Calculated properties

Ga3BN2P2 [#156] by MACE-MPA-0 (machine-learned potential) → K0 80 GPa
CdHgZn2Te4 (cadmium mercury zinc telluride) [#82] by Stillinger-Weber (force field) → K0 48 GPa